Calculations on Cu₂HgSe₃SnTe (space group Cm) with r²SCAN+rVV10 yield a DOS(EF) of 0.017 per eV per atom.
With r²SCAN, we obtain for Mg₃Sc₂Zr₂ (space group Cmmm) a DOS(EF) of 0.72 per eV per atom.